Computed values

In experiments on Ga2CdTe4 (I-4), the density is 5.63 g/cm³ (defect chalcopyrite, 298 K). Calculations on defect chalcopyrite Ga₂CdTe₄ with r²SCAN+rVV10 yield a density of 5.63 g/cm³, an energy above competing phases of -16 meV/atom and a cohesive energy of 2.91 eV/atom.